Computed values

PBE gives the (111) Ag surface (slab thickness = 11.7 Å) a D(E) averaged from about 0.2 eV below to about 0.2 eV above EF of 0.277 states/eV per atom.
BLYP gives the (11-20) ordered CrAs0.5Sb0.5 surface [P-6m2] (slab thickness = 5.7 Å) a workfunction of 4.10 eV.
PBE predicts that Au2 K1 Na5 O2 [I4/mmm] (remark: doubtful: the cell and its end members may not have kept one structure) has an E_mix (ref. K3AuO and Na3AuO, both Pm-3m) of 21.09 meV/atom.
LDA gives ordered In1.5Al0.5O3 [Cm] an effective mass of electrons of 0.22 mₑ.
r2SCAN gives ordered Sn0.5Ge0.5 [Fmmm] a D(E) averaged from about 0.2 eV below to about 0.2 eV above EF of 0.344 states/eV per atom and an avg. Fermi velocity vF of 9.555 10⁵ m/s.
WC gives Pb6Te2SSe3 [Cm] (remark: doubtful: it includes the strain energy of another functional's geometry) a formation enthalpy of -0.40 eV atom⁻¹.
PBE predicts that Ti on the Hf site in C3 Hf1 Nb1 Ta1 [P3m1] (sublattice concentration 1/4) has a D(E) averaged from about 0.4 eV below to about 0.4 eV above EF of 0.308 states/eV per atom.
SevenNet-l3i5 (machine-learned potential) gives a neutral missing Zn atom in ordered Cd0.5Zn0.5O [Pmn2_1] (pure-element reservoirs, 32-atom supercell) a ΔEf of 4.93 eV.
LDA predicts that Al1 O3 Y1 [R-3c] has a frequency of the highest optical mode at Γ in the computed cell of 786.3 cm-1.
GFN1-xTB (tight binding) gives CSi7 [Amm2] a D(E) averaged from about 0.4 eV below to about 0.4 eV above EF of 0.172 states/eV per atom.
HSE06@PBE predicts that the (001) CsGaS2-mC16 surface [C2/c] (slab thickness = 11.0 Å) has an electron affinity (EA) of 2.23 eV.
PBEsol predicts that the (010) Si4 Ta1 Ti1 surface [Amm2] (slab thickness = 5.3 Å) has a workfunction of 4.69 eV.
PBE predicts that the (10-10) N3 Nb2 Ta1 surface [R32] (slab thickness = 4.4 Å) has a surface energy σ of 2.95 J m⁻².
GW (G0W0@PBE) predicts that Be4SeS3 [P-43m] has a calculated band gap of 3.86 eV.
PBEsol predicts that Mo1 N2 Ta1 [P3m1] has an average volume per atom of 12.3 Å³ per atom.
PBE0 gives the (110) surface of xenotime YPO4 [I41/amd] (12.2 Å film) a VBM depth below vacuum of 8.91 eV.